We ran hybrid DFT (HSE06) on ZrTiRu<sub>2</sub>N<sub>4</sub> (Pmmm) (remark: doubtful: it includes the strain energy of another functional's geometry) and found that its heat of formation is -0.7 eV/atom.

When InSnF<sub>5</sub> (Immm) is calculated with r²SCAN+SOC, the volume per atom is 21 Å^3/atom.

We ran GFN1-xTB (tight binding) on 1T-PtS2 (P-3m1) (+3% biaxial strain in the (10-10) plane) and found that its strain energy E<sub>s</sub> is -26.85 meV atom⁻¹ and its mean biaxial stress (tension positive) is 4.984 GPa.

We ran DFT (PBEsol) on NiAs-type magnesium selenide and found that its volume per atom is 20 Å^3/atom.

We ran PET-OMAD-S (machine-learned potential) on MgZnSn<sub>2</sub>As<sub>4</sub> (I-4) and found that its K<sub>0</sub> is 53 GPa.

When ZrNb<sub>2</sub>W<sub>3</sub> (P4/mmm) is calculated with PET-MAD-S 1.6 (machine-learned potential), the Hill shear modulus is 48.83 GPa, the VRH Young's modulus is 133.2 GPa, the elastic stiffness c11 is 227.1 GPa, the elastic stiffness c12 is 136.4 GPa, the elastic stiffness c13 is 121.2 GPa and the elastic stiffness c33 is 250.7 GPa.

When LuTaS<sub>4</sub> (C2/c) is calculated with DFT (r2SCAN), the volume per atom is 21 Å^3/atom.

When Cu<sub>2</sub>ZrP<sub>2</sub> (P-3m1) ([0001] axis strained uniaxially by +1.5%) is calculated with PET-OMat-S (machine-learned potential), the volume per atom is 16 Å^3/atom.

When Cs<sub>2</sub>KCo<sub>3</sub>Se<sub>6</sub> (C2/m) (biaxial ε<sub>∥</sub> = +2.4%, (100) plane) is calculated with B1WC, the computed electronic band gap is 1.4 eV.

We ran DFT (r2SCAN) on AgAuI<sub>2</sub> (C2/m) and found that its heat of formation is -0.3 eV/atom.

We ran DFT (r2SCAN) on InAlPAs (Pmm2) and found that its mass per unit volume is 4.252 g cm⁻³, its average nearest-neighbour interatomic distance is 2.456 Å, its a-axis length is 4.072 Å, its lattice parameter b is 4.099 Å, its c-axis length is 5.796 Å and its average nearest-neighbor distance at the 4-coordinate Al site is 2.433 Å.

We ran hybrid DFT (HSE06) on SrMoIr (P4/nmm) and found that its density of electronic states g(E) within roughly 0.2 eV on either side of the Fermi level is 0.682 states/eV per atom, its Hill shear modulus is 31.10 GPa, its VRH Young's modulus is 81.96 GPa, its elastic stiffness c11 is 179.2 GPa, its elastic stiffness c12 is 91.87 GPa and its elastic stiffness c13 is 48.16 GPa.

We ran mBEEF on copper aluminum disulfide (P6<sub>3</sub>/mmc) and found that its computed direct band gap is 2.269 eV. In experiments on CuAlS2 (chalcopyrite, I-42d), the band gap is 3.49 eV (direct).

We ran HISS on InAl<sub>2</sub>P<sub>2</sub>Bi (P3m1) (at the lattice parameters of InAl<sub>2</sub>P<sub>2</sub>Sb) and found that its computed electronic band gap is 0.0 eV.

When CaZnOTe (P6<sub>3</sub>mc) is calculated with GW (G0W0 from r²SCAN), the computed electronic band gap is 2.9 eV.

When YZrSb (P4/nmm) is calculated with DFT (PBEsol) (remark: without LO-TO splitting), the highest optical phonon frequency at Γ is 235 cm-1.